DFT results

LAK on r2SCAN geometries gives an O atom (bonded to 2 In and 1 Ga; 3.24 Å from the defect) at an O vacancy holding one H (charge -1; as H on metal; the missing O was bonded to 1 Ga and 2 Zn; nearest metals Zn at 1.3 Å, Zn at 1.6 Å, Ga at 1.7 Å, In at 3.1 Å and Zn at 3.5 Å) in amorphous InGaZnO4 of low density (5.24 g/cm³) (remark: such values missed their lab check; a learned potential made the glass; metals trap two of the electrons, and in HSE06 such forms are almost never as stable as charge +1) an electric quadrupole coupling constant C_Q of the O-17 nucleus of 4.16 MHz. HSE06 on r2SCAN geometries predicts that an O atom (bonded to 4 In; 2.65 Å from the defect) at an O vacancy (charge +2; the missing O was bonded to 4 In; nearest metals In at 2.3 Å, In at 2.4 Å, In at 2.4 Å, In at 2.8 Å and In at 3.4 Å) in amorphous indium gallium zinc oxide with an atomic ratio of In:Ga:Zn = 10:1:1 (remark: such values missed their lab check; a learned potential made the glass) has an electric quadrupole coupling constant C_Q of the O-17 nucleus of 1.91 MHz. LAK on r2SCAN geometries predicts that an O atom (neighbours Ga at 1.83 Å (which has 4 O), In at 2.12 Å (5 O), In at 2.14 Å (6 O); 3.62 Å from the defect) at an O vacancy (charge 0; the missing O was bonded to 2 In and 1 Ga; nearest metals Ga at 1.6 Å, In at 2.0 Å, In at 2.6 Å, In at 2.9 Å and In at 3.7 Å) in a-InGaO (In:Ga = 3:1) (remark: such values missed their lab check; a learned potential made the glass) has an electric quadrupole coupling constant C_Q of the O-17 nucleus of 5.20 MHz and an electric field gradient asymmetry parameter of 0.37. r²SCAN gives an O atom (bonded to 2 Ga and 1 Zn; 2.82 Å from the defect) at interstitial H (charge -1; as H on metal; nearest metals Ga at 1.6 Å, Zn at 2.1 Å, Ga at 2.7 Å, Ga at 3.1 Å and Ga at 3.2 Å) in amorphous In-Ga-Zn oxide (In:Ga:Zn = 1:2:1) (remark: such values missed their lab check; a learned potential made the glass; usually not the lowest form at this charge; includes a lasting rearrangement of the glass) an electric quadrupole coupling constant C_Q of the O-17 nucleus of 4.53 MHz and an electric field gradient asymmetry parameter of 0.43. LAK on r2SCAN geometries predicts that an O atom (bonded to 2 In, 1 Ga and 1 Zn at 1.85 to 2.30 Å) in amorphous In-Ga-Zn oxide (In:Ga:Zn = 1:1:2) (defect-free, quenched sample 2) (remark: such values missed their lab check; a learned potential made the glass) has an electric quadrupole coupling constant C_Q of the O-17 nucleus of -2.37 MHz. r²SCAN gives an O atom (bonded to 1 In, 1 Ga and 2 Zn; 2.98 Å from the defect) at an O vacancy holding one H (charge +1; as H on metal; the missing O was bonded to 1 In, 1 Ga and 1 Zn; nearest metals Ga at 1.6 Å, Zn at 2.0 Å, In at 2.4 Å, Zn at 3.5 Å and Zn at 3.7 Å) in amorphous indium gallium zinc oxide with an atomic ratio of In:Ga:Zn = 2:1:2 (remark: such values missed their lab check; a learned potential made the glass; the sign means little, as η is near 1) an electric quadrupole coupling constant C_Q of the O-17 nucleus of 2.21 MHz and an electric field gradient asymmetry parameter of 1. r²SCAN predicts that an O atom (bonded to 3 In and 1 Zn; 3.04 Å from the defect) at an O vacancy (charge +2; the missing O was bonded to 1 In and 2 Zn; nearest metals Zn at 2.2 Å, Zn at 2.3 Å, In at 2.4 Å, Zn at 3.1 Å and In at 3.1 Å) in amorphous In-Ga-Zn oxide (In:Ga:Zn = 2:1:3) (remark: such values missed their lab check; a learned potential made the glass) has an electric quadrupole coupling constant C_Q of the O-17 nucleus of 2.30 MHz and an electric field gradient asymmetry parameter of 0.33. LAK on r2SCAN geometries predicts that an O atom (bonded to 3 Ga at 1.84 to 2.03 Å) in a-InGaO (In:Ga = 1:2) (quenched sample no. 1, free of defects) (remark: such values missed their lab check; a learned potential made the glass) has an electric quadrupole coupling constant C_Q of the O-17 nucleus of 5.76 MHz.